Computed values

Task: estimate the r²SCAN+rVV10 result for tetrakis(dimethylamido)hafnium adsorbed on a full inhibitor layer of 3-hexyne (bound by hexyne → C6H9* + ½ H2; 3.3 per nm²) on Mo (110), bare (1.54 nm² cell).
Answer: shortest distance from the molecule's H to an inhibitor's H 2.13 Å, height of the precursor's Hf above the undisturbed layer's top heavy atom 3.5 Å and net Bader charge of the adsorbed molecule 0.02 e

Q: What does r²SCAN+rVV10 give for (benzene)(1,3-cyclohexadiene)ruthenium adsorbed on a full inhibitor layer of butanethiol (bound by BuSH → C4H9S* + ½ H2; 5.7 per nm²) on Ru (0001), bare (1.57 nm² cell)?
A: The shortest distance from the molecule's H to an inhibitor's H is 2.21 Å, the height of the precursor's Ru above the undisturbed layer's top heavy atom is 3.3 Å and the net Bader charge of the adsorbed molecule is 0.01 e.

Task: estimate the r²SCAN+rVV10 result for tetrakis(dimethylamido)hafnium adsorbed on a full inhibitor layer of benzenethiol (bound by PhSH + OH* → C6H5S* + H2O; 4.2 per nm²) on amorphous HfO2 film surface with an areal OH density of 6.7/nm² (1.19 nm² cell) (remark: one patch of a glass that a learned potential made).
Answer: shortest distance from the molecule's H to an inhibitor's H 2.09 Å, height of the precursor's Hf above the undisturbed layer's top heavy atom 2.7 Å and net Bader charge of the adsorbed molecule 0.02 e

Task: estimate the r²SCAN+rVV10 result for tetrakis(dimethylamido)hafnium adsorbed on a full inhibitor layer of 1,3-dimethylimidazol-2-ylidene (bound by IMe → C5H7N2* + ½ H2; 3.4 per nm²), less one molecule per cell, on Cu (111), bare (1.48 nm² cell).
Answer: shortest distance from the molecule's H to an inhibitor's H 2.04 Å, height of the precursor's Hf above the undisturbed layer's top heavy atom 1.6 Å and net Bader charge of the adsorbed molecule -0.04 e